{"formula": "Zn0.933Mg0.067O", "sg": "P63mc", "case": "random alloy", "xc": "r²SCAN", "formation energy from the elements [eV per atom]": -1.7}
{"formula": "Hf2InN", "sg": "P6_3/mmc", "xc": "r²SCAN", "formation energy from the elements [eV per atom]": -1.1}
{"formula": "BiSb3Te6", "sg": "R3m", "xc": "r2SCAN+rVV10", "formation energy from the elements [eV per atom]": -0.2}
{"formula": "Ca2Ti3O8", "sg": "C2/m", "xc": "r²SCAN", "formation energy from the elements [eV per atom]": -3.4}
{"formula": "Al2Ge2O7", "sg": "C2/c", "xc": "r²SCAN", "formation energy from the elements [eV per atom]": -2.5}
{"formula": "Cu3Sb0.875As0.125S4", "sg": "I-42m", "case": "random alloy", "xc": "r²SCAN", "remark": "The semilocal gap was 0.15 eV narrower at other k-points than at the end members' valleys, so the gap is too wide by about that", "formation energy from the elements [eV per atom]": -0.3}
{"formula": "Zr2Si0.5Rh0.5", "sg": "I4/mcm", "case": "random alloy", "xc": "r²SCAN", "formation energy from the elements [eV per atom]": -0.7}
{"formula": "BeTeSe (75.4% Se)", "sg": "F-43m", "case": "random alloy", "xc": "r²SCAN", "formation energy from the elements [eV per atom]": -0.8}
{"formula": "Ni0.5Ca0.5Nb2O6", "sg": "Pbcn", "case": "random alloy", "xc": "r2SCAN+U", "formation energy from the elements [eV per atom]": -2.9}
{"formula": "EuTc2O8", "sg": "P-3m1", "xc": "r2SCAN+rVV10", "formation energy from the elements [eV per atom]": -2.0}
{"formula": "Bi4GeTe7", "sg": "P-3m1", "xc": "r2SCAN+rVV10", "formation energy from the elements [eV per atom]": -0.2, "expt.": "formation enthalpy = -191 kJ/mol"}
{"formula": "Sc5As4Te", "sg": "Immm", "xc": "r²SCAN", "formation energy from the elements [eV per atom]": -1.6}
{"formula": "AgCuCdSiTe4", "sg": "I-4", "xc": "r2SCAN+rVV10", "formation energy from the elements [eV per atom]": -0.2}
{"formula": "Ba2SrTeO6", "sg": "R-3", "xc": "r²SCAN", "formation energy from the elements [eV per atom]": -2.6}
{"formula": "BiGaTe", "sg": "Cm", "xc": "r2SCAN+rVV10", "formation energy from the elements [eV per atom]": -0.2}
{"formula": "Sr0.35Ba0.65WO4", "sg": "I4_1/a", "case": "random alloy", "xc": "r²SCAN", "formation energy from the elements [eV per atom]": -2.9}
{"formula": "Ag2SnSeS2", "sg": "Cmc2_1", "xc": "r2SCAN+rVV10", "formation energy from the elements [eV per atom]": -0.3}
{"formula": "CaBiCr2O8", "sg": "I-4m2", "xc": "r²SCAN", "formation energy from the elements [eV per atom]": -2.1}
{"formula": "NbSiAs", "sg": "P4/nmm", "xc": "r²SCAN", "formation energy from the elements [eV per atom]": -0.6}
{"formula": "Ni2GaO4", "sg": "Fd-3m", "xc": "r2SCAN+U", "formation energy from the elements [eV per atom]": -1.5}
{"formula": "SnO1.958Te0.042", "sg": "P42/mnm", "case": "random alloy", "xc": "r²SCAN", "formation energy from the elements [eV per atom]": -1.8}
{"formula": "Ca2FeAlPO3", "sg": "P4/nmm", "xc": "r²SCAN", "formation energy from the elements [eV per atom]": -2.5}
{"formula": "(Ga0.75Sc0.25)2O3", "sg": "C2/m", "case": "random alloy", "xc": "r²SCAN", "formation energy from the elements [eV per atom]": -2.5}
{"formula": "Zn(Ga0.75Rh0.25)2O4", "sg": "Fd-3m", "case": "random alloy", "xc": "r²SCAN", "formation energy from the elements [eV per atom]": -1.8}